Calculated properties

r2SCAN+rVV10 predicts that CaPtO3 (010) on WS2 (0001) has an interface separation energy of 0.637 J m⁻², a minimum distance across the interface d_min of 2.81 Å and an interface dipole (ID) of -2.57 eV.
HSE06 + spin-orbit coupling predicts that AlxGa1−xSb (x = 0.3125)/InAs1−xSbx (x = 0.125), coherently strained to (001)-oriented GaSb has a conduction band offset of InAs0.875Sb0.125 with respect to Al0.3125Ga0.6875Sb of -1.17 eV, a valence band offset of Al0.3125Ga0.6875Sb with respect to InAs0.875Sb0.125 of 0.323 eV, a calculated Eg(Al0.3125Ga0.6875Sb) of 0.984 eV and a calculated Eg(InAs0.875Sb0.125) of 0.135 eV.
r2SCAN+rVV10 predicts that Fm-3m Cu(111) on P63mc CdBr2(0001) [4H polytype] (remark: this method failed a lab check: work of separation) has an interface separation energy of 0.386 J m⁻².
r2SCAN+rVV10 predicts that FeSe2 (101) on BaSnO3 (100) has an interface separation energy of 0.768 J m⁻², a minimum distance across the interface d_min of 2.74 Å and an interface dipole (ID) of -0.603 eV.
r2SCAN+rVV10 predicts that Sn(100) on ZrO2(111) (baddeleyite structure) has an interfacial spacing d of 2.28 Å.
r2SCAN+rVV10 predicts that Fm-3m BaO(100) on Pnma CaTiO3(010) has an interface separation energy of 2.61 J m⁻², a minimum distance across the interface d_min of 2.02 Å and an interface dipole (ID) of -3.23 eV.
r2SCAN+rVV10 predicts that TbZn (111) on Ag2BaS2 (0001) has a minimum distance across the interface d_min of 2.60 Å and an interface dipole (ID) of -1.13 eV.
a dielectric-dependent hybrid + spin-orbit coupling predicts that PbZrO3/SrZrxSn1−xO3 (x = 0.75), coherently strained to (001)-oriented PbZrO3 (remark: this method failed a lab check: barrier for electrons) has a conduction band offset of SrZr0.75Sn0.25O3 with respect to PbZrO3 of 1.36 eV.